{"compound": "monoclinic HfO₂", "space_group": "P2₁/c", "system": "gold in an interstitial position (Auᵢ), total spin moment of 0 μB in the +3 charge state and 1 μB in the +2 charge state", "method": "r²SCAN", "remark": "one charge is never the lowest (negative U); the host also self-traps holes; such barriers missed their lab check, and real ones can be far lower", "classical thermal barrier for hole capture from the 1D configuration-coordinate model, starting charge state +2 [eV]": 0.02, "E_b (Marcus), hole capture, q = +2 [eV]": 0.01}
{"compound": "monoclinic ZrO₂", "space_group": "P2₁/c", "system": "lithium on the zirconium site (Li_Zr), total spin moment of 1 μB in the -2 charge state and 0 μB in the -3 charge state", "method": "HISS", "remark": "one charge is never the lowest (negative U); such barriers missed their lab check, and real ones can be far lower", "classical electron-capture energy barrier from the crossing of the configuration-coordinate curves, initial charge -2 [eV]": 1.14, "Marcus-theory energy barrier to electron capture, initial charge -2 [eV]": 1.01}
{"compound": "4H-SiC", "space_group": "P6₃mc", "system": "tungsten on the silicon site (W_Si), at the k site of Si, total magnetic moment 1 μ_B for q = +1 and 2 μ_B for q = 0", "method": "HISS", "remark": "from an extrapolated curve; such barriers missed their lab check, and real ones can be far lower", "classical thermal barrier for hole capture from the 1D configuration-coordinate model, starting charge state 0 [eV]": 1.54}
{"compound": "zinc-blende GaAs", "space_group": "F-43m", "system": "Ni on Ga's site, net spin 2 μB at charge -1 and 1 μB at charge -2", "method": "HSE06", "remark": "from an extrapolated curve; such barriers missed their lab check, and real ones can be far lower", "classical thermal barrier for hole capture from the 1D configuration-coordinate model, starting charge state -2 [eV]": 2.09}
{"compound": "ZnGaInO₄", "space_group": "P2/m", "system": "vacancy-hydrogen pair (Vac_O–Hᵢ), ordered cation arrangement, at the O site with 1 Ga and 3 In nearest neighbours, mean distance 2.15 Å, net magnetization 0 μB in charge state +3 and 1 μB in charge state +2, metastable structure in charge state +2", "method": "HSE06", "remark": "one charge is never the lowest (negative U); the pair isn't bound at some charges; an unsure charge correction; such barriers missed their lab check, and real ones can be far lower", "classical thermal barrier for hole capture from the 1D configuration-coordinate model, starting charge state +2 [eV]": 0.76}
{"compound": "α-quartz SiO2", "space_group": "P3221", "system": "vacancy of Si, net spin 0 μB at charge 0 and 1 μB at charge -1, in a metastable form at charge -1", "method": "DD-r²SCAN", "remark": "a lower electronic state was found; one charge is never the lowest (negative U); one vibration describes it poorly; such barriers missed their lab check, and real ones can be far lower", "classical thermal barrier for hole capture from the 1D configuration-coordinate model, starting charge state -1 [eV]": 0.70}
{"compound": "β-Si₃N₄", "system": "platinum in an interstitial position (Ptᵢ), total spin moment of 0 μB in the +2 charge state and 1 μB in the +1 charge state", "method": "HISS", "remark": "the spin is unsure; a lower electronic state was found; such barriers missed their lab check, and real ones can be far lower", "classical thermal barrier for hole capture from the 1D configuration-coordinate model, starting charge state +1 [eV]": 0.01, "E_b (Marcus), hole capture, q = +1 [eV]": 0.01}
{"compound": "monoclinic gallium oxide", "system": "gallium-site technetium, Ga site surrounded by 6 O atoms averaging 2.00 Å away, m_tot(q = +2) = 2 μB, m_tot(q = +1) = 3 μB", "method": "DD-r²SCAN", "remark": "such barriers missed their lab check, and real ones can be far lower", "classical electron-capture energy barrier from the crossing of the configuration-coordinate curves, initial charge +2 [eV]": 2.26}
{"compound": "wurtzite GaN", "space_group": "P63mc", "system": "P on N's site, net spin 1 μB at charge +1 and 0 μB at charge 0", "method": "DD-r²SCAN", "remark": "from an extrapolated curve; such barriers missed their lab check, and real ones can be far lower", "classical thermal barrier for hole capture from the 1D configuration-coordinate model, starting charge state 0 [eV]": 0.00, "E_b (Marcus), hole capture, q = 0 [eV]": 0.00}
{"compound": "diamond cubic Si", "space_group": "Fd-3m", "system": "Pt on Si's site next to Sn on Si's site, net spin 1 μB at charge +1 and 0 μB at charge 0", "method": "HSE06", "remark": "the spin is unsure; from an extrapolated curve; such barriers missed their lab check, and real ones can be far lower", "classical thermal barrier for hole capture from the 1D configuration-coordinate model, starting charge state 0 [eV]": 0.08}